Calculated properties

Task: estimate the harmonic transition-state theory on rev-vdW-DF2 result for the decomposition of chemisorbed or physisorbed AlClI to surface-bound AlCl and I on Al/Ni-terminated NiAl(110) (remark: this method missed its lab check on barriers).
Answer: 200 °C forward rate constant, log10(k/s⁻¹) 10.1, 300 °C forward rate constant, log10(k/s⁻¹) 10.6, 400 °C forward rate constant, log10(k/s⁻¹) 11.0 and lg(k_rev/s⁻¹) at 300 °C, site-normalised, unit coverages 9.3

Task: estimate the harmonic transition-state theory on optB88-vdW//rev-vdW-DF2 result for the surface reaction cyclo[CH2CH2CHCHCH](ads) → CpH(ads) + H(ads) on Mo(110) (remark: the same calculation in rev-vdW-DF2 missed its lab check on barriers).
Answer: 200 °C forward rate constant, log10(k/s⁻¹) 11.5, 300 °C forward rate constant, log10(k/s⁻¹) 11.7, 400 °C forward rate constant, log10(k/s⁻¹) 11.8 and lg(k_rev/s⁻¹) at 300 °C, site-normalised, unit coverages 6.2

Q: What does harmonic transition-state theory on RPBE//rev-vdW-DF2 give for the reaction Ta((CH3)3CN)* → Ta* + (CH3)3CN* on N-terminated ε-TaN(10-11) (remark: no saddle, and the path may rise further)?
A: The 200 °C forward rate constant, log10(k/s⁻¹) is 1.9, the 300 °C forward rate constant, log10(k/s⁻¹) is 3.8, the 400 °C forward rate constant, log10(k/s⁻¹) is 5.2 and the lg(k_rev/s⁻¹) at 300 °C, site-normalised, unit coverages is 6.4.

Task: estimate the harmonic transition-state theory on optB88-vdW//rev-vdW-DF2 result for the dissociation of adsorbed CH3NH2 into adsorbed CH3 and NH2 on Si-terminated hexagonal MoSi2(10-11) (remark: the same calculation in rev-vdW-DF2 missed its lab check on barriers).
Answer: 200 °C forward rate constant, log10(k/s⁻¹) -8.0, 300 °C forward rate constant, log10(k/s⁻¹) -4.3, 400 °C forward rate constant, log10(k/s⁻¹) -1.8, lg(k_rev/s⁻¹) at 300 °C, site-normalised, unit coverages -14.4 and log10 of the reactive sticking coefficient at 300 °C -11.0

Task: estimate the harmonic transition-state theory on rev-vdW-DF2 result for the reaction iPr-amd* + H2O* → HiPr-amd* + OH* on Cu(111) (HiPr-amd: N,N'-diisopropylacetamidine, iPr-amd: N,N'-diisopropylacetamidinate) (remark: this method missed its lab check on barriers).
Answer: base-10 logarithm of the per-site forward rate constant in s⁻¹ at 200 °C and unit coverages 10.1, base-10 logarithm of the per-site forward rate constant in s⁻¹ at 300 °C and unit coverages 10.2, base-10 logarithm of the per-site forward rate constant in s⁻¹ at 400 °C and unit coverages 10.3 and lg(k_rev/s⁻¹) at 300 °C, site-normalised, unit coverages 10.2

Task: estimate the harmonic transition-state theory on RPBE//rev-vdW-DF2 result for the formation of CHCHC* and H* from CH2CHC* on the Mo/N-terminated β-Mo2N(001) slab (remark: the program warned about an electronic state).
Answer: 200 °C forward rate constant, log10(k/s⁻¹) -1.6, 300 °C forward rate constant, log10(k/s⁻¹) 1.0 and 400 °C forward rate constant, log10(k/s⁻¹) 2.9

Task: estimate the harmonic transition-state theory on r2SCAN+rVV10//rev-vdW-DF2 result for surface decomposition of SiF2I* to SiF2* + I* on the Si termination of Mo3Si(110) (remark: the same calculation in rev-vdW-DF2 missed its lab check on barriers).
Answer: 200 °C forward rate constant, log10(k/s⁻¹) 9.7, 300 °C forward rate constant, log10(k/s⁻¹) 10.2, 400 °C forward rate constant, log10(k/s⁻¹) 10.6 and lg(k_rev/s⁻¹) at 300 °C, site-normalised, unit coverages 11.5

Task: estimate the harmonic transition-state theory on optB88-vdW//rev-vdW-DF2 result for the dissociation of adsorbed CH2CN into adsorbed CH2 and CN on the Si-terminated NiSi2(111) surface (remark: the same calculation in rev-vdW-DF2 missed its lab check on barriers).
Answer: 200 °C forward rate constant, log10(k/s⁻¹) -4.6, 300 °C forward rate constant, log10(k/s⁻¹) -1.6, 400 °C forward rate constant, log10(k/s⁻¹) 0.5 and lg(k_rev/s⁻¹) at 300 °C, site-normalised, unit coverages 2.4

Task: estimate the harmonic transition-state theory on RPBE//rev-vdW-DF2 result for the elementary reaction Al(C2H5)3* → Al(C2H5)2* + C2H5* on the Al-terminated (001) surface of θ-phase CuAl2 with chlorine preadsorbed at 8.2 atoms/nm² (simulation cell of 1.46 nm² in the surface plane) (remark: the surface itself rearranges; may be too fast, as any rise to the separated fragments isn't counted; the reactant is unbound in this method, so this means little).
Answer: 200 °C forward rate constant, log10(k/s⁻¹) 0.6, 300 °C forward rate constant, log10(k/s⁻¹) 2.5 and 400 °C forward rate constant, log10(k/s⁻¹) 3.8

Task: estimate the harmonic transition-state theory on RPBE//rev-vdW-DF2 result for the reaction Ir(acac)3* → Ir(acac)2* + acac* on Ir(111) precovered with 1.2 acac per nm² (1.61 nm² cell, acac: acetylacetonate) (remark: the barrier may be far too high, as the path may not begin at the reactant's lowest pose; DFT didn't follow the whole path; may be too fast, as any rise to the separated fragments isn't counted; the reactant is unbound in this method, so this means little).
Answer: 200 °C forward rate constant, log10(k/s⁻¹) -0.3, 300 °C forward rate constant, log10(k/s⁻¹) 2.2 and 400 °C forward rate constant, log10(k/s⁻¹) 3.9

Q: What does harmonic transition-state theory on rev-vdW-DF2 give for the reaction H2* → 2 H* on Si-terminated PtSi(011) (axes b < a < c) (remark: this method missed its lab check on barriers)?
A: The 200 °C forward rate constant, log10(k/s⁻¹) is 6.1, the 300 °C forward rate constant, log10(k/s⁻¹) is 6.7, the 400 °C forward rate constant, log10(k/s⁻¹) is 7.1, the lg(k_rev/s⁻¹) at 300 °C, site-normalised, unit coverages is -0.6 and the log10 of the reactive sticking coefficient at 300 °C is -5.0.

Q: What does harmonic transition-state theory on RPBE//rev-vdW-DF2 give for surface decomposition of CH3CH2C* to CH3CHC* + H* on the Al termination of Al3Ta(110)?
A: The 200 °C forward rate constant, log10(k/s⁻¹) is -0.1, the 300 °C forward rate constant, log10(k/s⁻¹) is 2.1, the 400 °C forward rate constant, log10(k/s⁻¹) is 3.7 and the lg(k_rev/s⁻¹) at 300 °C, site-normalised, unit coverages is 5.2.

Q: What does harmonic transition-state theory on optB88-vdW//rev-vdW-DF2 give for the reaction WBr* + H* → W* + HBr* on Si-terminated tetragonal WSi2(112) (remark: the same calculation in rev-vdW-DF2 missed its lab check on barriers; no saddle was found on the path)?
A: The base-10 logarithm of the per-site forward rate constant in s⁻¹ at 200 °C and unit coverages is -16.5, the base-10 logarithm of the per-site forward rate constant in s⁻¹ at 300 °C and unit coverages is -11.1 and the base-10 logarithm of the per-site forward rate constant in s⁻¹ at 400 °C and unit coverages is -7.3.

Task: estimate the harmonic transition-state theory on rev-vdW-DF2 result for the decomposition step of surface-bound cyclic C(CH2CH3)CH2CH2CH2CH2 to cyclic C(CH2CH3)CH2CH2CH2CH plus adsorbed H on Ni/Si-terminated NiSi(111) (remark: this method missed its lab check on barriers).
Answer: 200 °C forward rate constant, log10(k/s⁻¹) 0.4, 300 °C forward rate constant, log10(k/s⁻¹) 2.6, 400 °C forward rate constant, log10(k/s⁻¹) 4.1 and lg(k_rev/s⁻¹) at 300 °C, site-normalised, unit coverages -0.7

Q: What does harmonic transition-state theory on r2SCAN+rVV10//rev-vdW-DF2 give for the reaction CH3NH2* → CH2NH2* + H* on Ru(0001) (remark: the same calculation in rev-vdW-DF2 missed its lab check on barriers)?
A: The 200 °C forward rate constant, log10(k/s⁻¹) is 6.4, the 300 °C forward rate constant, log10(k/s⁻¹) is 7.4, the 400 °C forward rate constant, log10(k/s⁻¹) is 8.2, the lg(k_rev/s⁻¹) at 300 °C, site-normalised, unit coverages is 4.4 and the log10 of the reactive sticking coefficient at 300 °C is 0.0.

Task: estimate the harmonic transition-state theory on RPBE//rev-vdW-DF2 result for scission of surface-bound CH3NH2 into surface-bound CH3 and NH2 on the Al/Ir termination of IrAl(110).
Answer: 200 °C forward rate constant, log10(k/s⁻¹) -7.1, 300 °C forward rate constant, log10(k/s⁻¹) -3.4, 400 °C forward rate constant, log10(k/s⁻¹) -0.7, lg(k_rev/s⁻¹) at 300 °C, site-normalised, unit coverages -3.7 and log10 of the reactive sticking coefficient at 300 °C -16.6

Q: What does harmonic transition-state theory on RPBE//rev-vdW-DF2 give for the decomposition step of surface-bound cyclic CH2CH2CH2CH2CH to cyclic CH2CH2CH2CHCH plus adsorbed H on Co/Si-terminated CoSi(100)?
A: The 200 °C forward rate constant, log10(k/s⁻¹) is 7.9, the 300 °C forward rate constant, log10(k/s⁻¹) is 8.9, the 400 °C forward rate constant, log10(k/s⁻¹) is 9.5 and the lg(k_rev/s⁻¹) at 300 °C, site-normalised, unit coverages is 7.8.

Q: What does harmonic transition-state theory on r2SCAN+rVV10//rev-vdW-DF2 give for the reaction CH2CHC* → CHCHC* + H* on Si/Ti-terminated C54-TiSi2(131) (axes a < b < c) (remark: the same calculation in rev-vdW-DF2 missed its lab check on barriers; the barrier may be too low, as DFT didn't follow the whole path)?
A: The 200 °C forward rate constant, log10(k/s⁻¹) is 2.7, the 300 °C forward rate constant, log10(k/s⁻¹) is 4.4, the 400 °C forward rate constant, log10(k/s⁻¹) is 5.6 and the lg(k_rev/s⁻¹) at 300 °C, site-normalised, unit coverages is 5.9.

Q: What does harmonic transition-state theory on rev-vdW-DF2 give for CH2CH2OH* → CH2CHOH* + H* on Ni(111) (remark: this method missed its lab check on barriers)?
A: The 200 °C forward rate constant, log10(k/s⁻¹) is 10.4, the 300 °C forward rate constant, log10(k/s⁻¹) is 10.8, the 400 °C forward rate constant, log10(k/s⁻¹) is 11.1 and the lg(k_rev/s⁻¹) at 300 °C, site-normalised, unit coverages is 6.3.

Q: What does harmonic transition-state theory on RPBE//rev-vdW-DF2 give for dissociation of adsorbed CHNH2 into adsorbed CNH2 and an adsorbed H atom on Ni-terminated δ-Ni2Si(100) (axes b < a < c)?
A: The 200 °C forward rate constant, log10(k/s⁻¹) is 8.2, the 300 °C forward rate constant, log10(k/s⁻¹) is 9.3, the 400 °C forward rate constant, log10(k/s⁻¹) is 10.0 and the lg(k_rev/s⁻¹) at 300 °C, site-normalised, unit coverages is 12.0.

Q: What does harmonic transition-state theory on r2SCAN+rVV10//rev-vdW-DF2 give for the reaction Al(N(CH3)2)3* + Co(tmeda)Cl2* → Al(N(CH3)2)3Cl* + Co(tmeda)Cl* on Al/Co-terminated CoAl(110) (tmeda: tetramethylethylenediamine) (remark: the same calculation in rev-vdW-DF2 missed its lab check on barriers; the energy of spin polarization is rev-vdW-DF2's; close to its periodic image, so may depend on the cell's size; may be too high, as its change with spin is borrowed; the barrier may be far too high, as the path may not begin at the reactant's lowest pose; no saddle, as the path falls straight to the products; the slab's lower magnetic state isn't used)?
A: The base-10 logarithm of the per-site forward rate constant in s⁻¹ at 200 °C and unit coverages is 3.9, the base-10 logarithm of the per-site forward rate constant in s⁻¹ at 300 °C and unit coverages is 5.0, the base-10 logarithm of the per-site forward rate constant in s⁻¹ at 400 °C and unit coverages is 5.9 and the lg(k_rev/s⁻¹) at 300 °C, site-normalised, unit coverages is 1.2.

Q: What does harmonic transition-state theory on RPBE//rev-vdW-DF2 give for the dissociation step *CNH → *NH + *C on the (110) facet of RhAl terminated by both Al and Rh?
A: The 200 °C forward rate constant, log10(k/s⁻¹) is -12.8, the 300 °C forward rate constant, log10(k/s⁻¹) is -8.7, the 400 °C forward rate constant, log10(k/s⁻¹) is -5.8 and the lg(k_rev/s⁻¹) at 300 °C, site-normalised, unit coverages is 4.3.

Task: estimate the harmonic transition-state theory on optB88-vdW//rev-vdW-DF2 result for the reaction Al(C2H5)3I* → Al(C2H5)3* + I* on Al-terminated Al3Ti(110) (remark: the same calculation in rev-vdW-DF2 missed its lab check on barriers; only an estimate, as no saddle converged; a reactant or product has no intact minimum).
Answer: 200 °C forward rate constant, log10(k/s⁻¹) 10.2, 300 °C forward rate constant, log10(k/s⁻¹) 10.7 and 400 °C forward rate constant, log10(k/s⁻¹) 11.1

Q: What does harmonic transition-state theory on rev-vdW-DF2 give for the reaction Hf(NH)* → Hf* + NH* on Hf/N-terminated HfN(100) (remark: this method missed its lab check on barriers; the program warned about an electronic state)?
A: The 200 °C forward rate constant, log10(k/s⁻¹) is -12.9, the 300 °C forward rate constant, log10(k/s⁻¹) is -8.5, the 400 °C forward rate constant, log10(k/s⁻¹) is -5.4 and the lg(k_rev/s⁻¹) at 300 °C, site-normalised, unit coverages is 10.5.